Computed values

Formula  Space group  Theory  Remark  Mixing enthalpy with respect to I4̄ Cu₂ZnGeS₄ and I4̄ Au₂ZnGeS₄ [meV/atom]
CuAuZnGeS4  I-4  PET-MAD-S 1.6 (machine-learned potential)  doubtful: the cell and its end members may not have kept one structure  15.51